DFT results

Task: estimate the r²SCAN result for Eu7Cl2F12 (P-6).
Answer: V/N 16.0 Å^3/atom

Task: estimate the r2SCAN+U result for K$_4$PbPu$_3$O$_{12}$ (R$\bar{3}$, #148).
Answer: V/N 16.0 Å^3/atom

Q: What does r2SCAN+U give for SrLaFeRuO$_6$ (Pc, #7)?
A: The V/N is 12.2 Å^3/atom.

Q: What does r²SCAN give for Ti$_6$CoSb$_2$ (P$\bar{6}$2m, #189)?
A: The V/N is 17.4 Å^3/atom.

Task: estimate the r2SCAN+U result for TlTi2F7 (Cmmm).
Answer: V/N 13.8 Å^3/atom

Task: estimate the r²SCAN result for Mn$_2$Ga (Pnma, #62).
Answer: V/N 14.4 Å^3/atom

Task: estimate the r2SCAN+rVV10 result for RbKAs2P (Fmmm).
Answer: V/N 31.6 Å^3/atom

Task: estimate the r²SCAN result for Sc20O19 (I4/m).
Answer: V/N 11.3 Å^3/atom

Q: What does r2SCAN+rVV10 give for monoclinic K₂CeCu₂Se₄ (C2/m, No. 12)?
A: The V/N is 24.7 Å^3/atom.

Task: estimate the r2SCAN+rVV10 result for Tl2TcBr2Cl4 (I4/mmm).
Answer: V/N 27.0 Å^3/atom

Q: What does r2SCAN+rVV10 give for LaY$_2$As$_2$ (P4/mbm, #127)?
A: The V/N is 25.1 Å^3/atom.

Q: What does r²SCAN give for Na$_2$Cu$_2$TiSe$_4$ (C2/m, #12)?
A: The V/N is 19.9 Å^3/atom.